Calculated properties

Q: What does MACE-MPA-0 (machine-learned potential) give for the (010) surface of Li2CuO2 (Immm) (5.5 Å film)?
A: The surface energy σ is 0.7 J m-2.

Q: What does PET-OMat-S (machine-learned potential) give for the (11-20) surface of TiN (P-6m2) (10.1 Å film)?
A: The surface energy σ is 2.1 J m-2.